{"formula": "SiH2F2 adsorbed on Si-terminated PtSi(011) (axes b < a < c)", "xc": "r2SCAN+rVV10//rev-vdW-DF2", "remark": "the same calculation in rev-vdW-DF2 missed its lab check on binding energies", "harmonic free energy of adsorption at 10 Pa (200 °C) [eV]": 0.81, "harmonic free energy of adsorption at 10 Pa (300 °C) [eV]": 1.02, "harmonic free energy of adsorption at 10 Pa (400 °C) [eV]": 1.23}
{"formula": "atomic I adsorbate on the NbSi2(10-12) surface with Si termination", "xc": "optB88-vdW//rev-vdW-DF2", "remark": "the same calculation in rev-vdW-DF2 missed its lab check on binding energies", "harmonic free energy of adsorption at 10 Pa (200 °C) [eV]": -1.77, "harmonic free energy of adsorption at 10 Pa (300 °C) [eV]": -1.56, "harmonic free energy of adsorption at 10 Pa (400 °C) [eV]": -1.36}
{"formula": "MoOCl2 on Si-terminated h-MoSi2(10-11)", "xc": "r2SCAN+rVV10//rev-vdW-DF2", "remark": "the same calculation in rev-vdW-DF2 missed its lab check on binding energies", "harmonic free energy of adsorption at 10 Pa (200 °C) [eV]": -2.86, "harmonic free energy of adsorption at 10 Pa (300 °C) [eV]": -2.55, "harmonic free energy of adsorption at 10 Pa (400 °C) [eV]": -2.25}
{"formula": "SiBr4 adsorbed on the Si-terminated TiSi(210) surface (b < c < a)", "xc": "r2SCAN+rVV10//rev-vdW-DF2", "remark": "the same calculation in rev-vdW-DF2 missed its lab check on binding energies", "harmonic free energy of adsorption at 10 Pa (200 °C) [eV]": 0.51, "harmonic free energy of adsorption at 10 Pa (300 °C) [eV]": 0.76, "harmonic free energy of adsorption at 10 Pa (400 °C) [eV]": 1.00}
{"formula": "AlHBr2_ads on tungsten (110)", "xc": "optB88-vdW//rev-vdW-DF2", "remark": "the same calculation in rev-vdW-DF2 missed its lab check on binding energies; some starts fell apart, so it may be short-lived", "harmonic free energy of adsorption at 10 Pa (200 °C) [eV]": -1.58, "harmonic free energy of adsorption at 10 Pa (300 °C) [eV]": -1.31, "harmonic free energy of adsorption at 10 Pa (400 °C) [eV]": -1.05}
{"formula": "CH3C(CH3)NH adsorbed on Mo(110)", "xc": "RPBE//rev-vdW-DF2", "remark": "the same calculation in rev-vdW-DF2 missed its lab check on binding energies", "harmonic free energy of adsorption at 10 Pa (200 °C) [eV]": 0.53, "harmonic free energy of adsorption at 10 Pa (300 °C) [eV]": 0.82, "harmonic free energy of adsorption at 10 Pa (400 °C) [eV]": 1.10}
{"formula": "NiCl2 adsorbed on Ni/Si-terminated NiSi(111)", "xc": "optB88-vdW//rev-vdW-DF2", "remark": "the same calculation in rev-vdW-DF2 missed its lab check on binding energies", "harmonic free energy of adsorption at 10 Pa (200 °C) [eV]": -2.72, "harmonic free energy of adsorption at 10 Pa (300 °C) [eV]": -2.46, "harmonic free energy of adsorption at 10 Pa (400 °C) [eV]": -2.20}
{"formula": "H2 on Al-terminated RuAl(100)", "xc": "optB88-vdW//rev-vdW-DF2", "remark": "the same calculation in rev-vdW-DF2 missed its lab check on binding energies", "harmonic free energy of adsorption at 10 Pa (200 °C) [eV]": 0.65, "harmonic free energy of adsorption at 10 Pa (300 °C) [eV]": 0.78, "harmonic free energy of adsorption at 10 Pa (400 °C) [eV]": 0.91}